Calculated properties

| Compound | Space group | System | Method | Remark | Result |
|---|---|---|---|---|---|
| alpha-GaN | - | Mn$_\text{Ga}$, q = +2, S = 2/2, without phonon–carrier scattering, n$_{def}$ = 1×10²⁰ cm⁻³ | r²SCAN + T-matrix and Boltzmann transport | this method missed its lab check on dopants that give free carriers; the defect's scattering is probably a little low; leaves out scattering by the defect's spin or reorientation; the change in the bonds probably reaches beyond the atoms calculated | mean defect scattering rate of 1 THz phonons 0.014 ns⁻¹; mean defect scattering rate of 1.5 THz phonons 0.085 ns⁻¹; mean defect scattering rate of 2 THz phonons 0.32 ns⁻¹; mean defect scattering rate of 3 THz phonons 2.3 ns⁻¹; mean defect scattering rate of 4 THz phonons 13 ns⁻¹; mean defect scattering rate of 6 THz phonons 57 ns⁻¹ |
| cubic ZnTe | F$\bar{4}$3m, No. 216 | F$_\text{Te}$, 1E20 defects/cm3 of charge +1, F relaxes away from the ideal site, phonon scattering by carriers not included | r²SCAN + T-matrix and Boltzmann transport | this method missed its lab check on dopants that give free carriers; the defect's scattering is probably a little low | mean defect scattering rate of 0.5 THz phonons 0.91 ns⁻¹; mean defect scattering rate of 1 THz phonons 31 ns⁻¹; mean defect scattering rate of 1.5 THz phonons 75 ns⁻¹; mean defect scattering rate of 2 THz phonons 81 ns⁻¹ |
| wurtzite AlN | P6$_3$mc, No. 186 | Ir$_\text{Al}$, q = -1, S = 3/2, without phonon–carrier scattering, n$_{def}$ = 1×10²⁰ cm⁻³ | PBEsol (partly with r²SCAN force constants) + T-matrix and Boltzmann transport | the same calculation in r2SCAN missed its lab check on dopants that give free carriers; the defect's scattering is probably a little low; leaves out scattering by the defect's spin or reorientation | mean defect scattering rate of 2 THz phonons 230 ns⁻¹; mean defect scattering rate of 3 THz phonons 29 ns⁻¹; mean defect scattering rate of 4 THz phonons 30 ns⁻¹; mean defect scattering rate of 6 THz phonons 97 ns⁻¹; mean defect scattering rate of 8 THz phonons 130 ns⁻¹; mean defect scattering rate of 12 THz phonons 120 ns⁻¹ |
| ZnInGaO4 | R3m | Y on Zn's site, ordered model, charge +1, no free-carrier scattering, 1e20 defects/cm³ | PBEsol (partly with r²SCAN force constants) + T-matrix and Boltzmann transport | the same calculation in r2SCAN missed its lab check on dopants that give free carriers; the defect's scattering is probably a little low; the real, disordered material conducts heat much less well | mean defect scattering rate of 0.5 THz phonons 0.055 ns⁻¹; mean defect scattering rate of 1 THz phonons 0.99 ns⁻¹; mean defect scattering rate of 1.5 THz phonons 8.9 ns⁻¹; mean defect scattering rate of 2 THz phonons 18 ns⁻¹ |
| baddeleyite-type HfO$_2$ | - | As$_\text{i}$, q = +3, n$_{def}$ = 1 × 10²⁰ cm⁻³, no scattering by free carriers | r²SCAN + T-matrix and Boltzmann transport | this method missed its lab check on dopants that give free carriers; the defect's scattering is probably a little low; the host's anharmonic force constants fit less well than usual | mean defect scattering rate of 1.5 THz phonons 7.4 ns⁻¹; mean defect scattering rate of 2 THz phonons 29 ns⁻¹; mean defect scattering rate of 3 THz phonons 130 ns⁻¹; mean defect scattering rate of 4 THz phonons 150 ns⁻¹; mean defect scattering rate of 6 THz phonons 160 ns⁻¹; mean defect scattering rate of 8 THz phonons 190 ns⁻¹ |
| 4H-SiC | P6$_3$mc, No. 186 | Ru$_\text{Si}$, polytype: 4H, site: Si (hexagonal), charge: +1, unpaired electrons: 1, defect conc.: 1E20/cm³, free-carrier scattering: not included | HSE06 (partly with r²SCAN force constants) + T-matrix and Boltzmann transport | the same calculation in r2SCAN missed its lab check on dopants that give free carriers; the defect's scattering is probably a little low; leaves out scattering by the defect's spin or reorientation; rough, as its electronic state depends on the k-points; the force constants are rough | mean defect scattering rate of 2 THz phonons 0.86 ns⁻¹; mean defect scattering rate of 3 THz phonons 9.5 ns⁻¹; mean defect scattering rate of 4 THz phonons 250 ns⁻¹; mean defect scattering rate of 6 THz phonons 160 ns⁻¹; mean defect scattering rate of 8 THz phonons 75 ns⁻¹; mean defect scattering rate of 12 THz phonons 88 ns⁻¹ |
| MgO | Fm-3m | interstitial Na, charge +1, no free-carrier scattering, 1e20 defects/cm³ | r²SCAN + T-matrix and Boltzmann transport | this method missed its lab check on dopants that give free carriers; the defect's scattering is probably a little low | mean defect scattering rate of 2 THz phonons 1300 ns⁻¹; mean defect scattering rate of 3 THz phonons 500 ns⁻¹; mean defect scattering rate of 4 THz phonons 510 ns⁻¹; mean defect scattering rate of 6 THz phonons 330 ns⁻¹; mean defect scattering rate of 8 THz phonons 180 ns⁻¹; mean defect scattering rate of 12 THz phonons 290 ns⁻¹ |
| wurtzite ZnO | - | Sb$_\text{Zn}$, 1 × 10²⁰ cm⁻³ defects in the +2 charge state, 1 unpaired electron each, excluding scattering by free carriers | PBEsol (partly with r²SCAN force constants) + T-matrix and Boltzmann transport | the same calculation in r2SCAN missed its lab check on dopants that give free carriers; the defect's scattering is probably a little low; leaves out scattering by the defect's spin or reorientation | mean defect scattering rate of 1.5 THz phonons 120 ns⁻¹; mean defect scattering rate of 2 THz phonons 120 ns⁻¹; mean defect scattering rate of 3 THz phonons 71 ns⁻¹; mean defect scattering rate of 4 THz phonons 57 ns⁻¹ |